Task: estimate the r2SCAN with a full core hole result for an O atom (of a hydroxyl; neighbours Ga at 1.99 Å (which has 5 O), Zn at 2.25 Å (4 O), In at 2.28 Å (6 O); H at 1.003 Å; 1.0 Å from the defect) at interstitial H (charge +1; as a hydroxyl; nearest metals Zn at 2.3 Å, In at 2.4 Å, Ga at 2.6 Å, In at 2.6 Å and Ga at 2.8 Å) in amorphous oxide with a metal composition of In:Ga:Zn = 1:2:1 (broadened by 1 eV, energy scale aligned to the experimental peak of ZnO) (remark: such values missed their lab check; a learned potential made the glass).
Answer: oxygen K-edge photoabsorption onset (defined by σ reaching 0.25 Mb) 533.27 eV, O K-edge absorption centroid position in the 528–548 eV window 539.47 eV, energy of the 1st of 3 peaks in the oxygen K-edge X-ray absorption spectrum 537.4 eV, absorption peak position E_peak at the O K edge (peak 2 of 3) 539.3 eV and energy position of peak 3 of 3 in the O K-edge absorption spectrum 546.9 eV

Q: What does r2SCAN with a full core hole give for an O atom (neighbours Ga at 1.81 Å (which has 4 O), Ga at 1.94 Å (6 O), Ga at 1.98 Å (5 O)) in amorphous oxide with a metal composition of In:Ga:Zn = 1:4:1 (defect-free, melt-quenched sample 1, broadened by 1 eV, energy scale aligned to the experimental peak of ZnO) (remark: such values missed their lab check; a learned potential made the glass)?
A: The oxygen K-edge photoabsorption onset (defined by σ reaching 0.25 Mb) is 532.48 eV, the O K-edge absorption centroid position in the 528–548 eV window is 538.85 eV, the energy of the 1st of 3 peaks in the oxygen K-edge X-ray absorption spectrum is 534.6 eV, the absorption peak position E_peak at the O K edge (peak 2 of 3) is 539.2 eV and the energy position of peak 3 of 3 in the O K-edge absorption spectrum is 540.9 eV.

Task: estimate the r2SCAN with half a core hole result for an O atom (neighbours Ga at 1.85 Å (which has 4 O), Ga at 1.88 Å (5 O), In at 2.30 Å (6 O), In at 2.44 Å (6 O)) in amorphous In-Ga oxide (In:Ga = 3:1) (defect-free, quenched sample 8, 1 eV broadening, energy scale calibrated to ZnO's measured peak) (remark: such values missed their lab check; a learned potential made the glass).
Answer: oxygen K-edge photoabsorption onset (defined by σ reaching 0.25 Mb) 532.60 eV, O K-edge absorption centroid position in the 528–548 eV window 539.28 eV, energy of the 1st of 4 peaks in the oxygen K-edge X-ray absorption spectrum 534.5 eV, absorption peak position E_peak at the O K edge (peak 2 of 4) 537.9 eV, energy position of peak 3 of 4 in the O K-edge absorption spectrum 540.8 eV and 4th peak energy in O K-XANES (of 4 peaks) 545.4 eV

Q: What does LAK with a full core hole on r2SCAN geometries give for an O atom (neighbours Ga at 1.82 Å (which has 4 O), In at 2.04 Å (5 O), In at 2.26 Å (4 O); 3.21 Å from the defect) at an O vacancy (charge 0; the missing O was bonded to 2 In and 1 Ga; nearest metals In at 1.9 Å, In at 2.0 Å, Ga at 2.9 Å, Zn at 3.9 Å and Zn at 4.0 Å) in amorphous InGaZnO4 of low density (5.53 g/cm³) (1 eV broadening, energy scale calibrated to ZnO's measured peak) (remark: such values missed their lab check; a learned potential made the glass)?
A: The oxygen K-edge photoabsorption onset (defined by σ reaching 0.25 Mb) is 531.31 eV, the O K-edge absorption centroid position in the 528–548 eV window is 538.49 eV and the energy of the absorption maximum in the single-peaked O K-edge spectrum is 534.5 eV.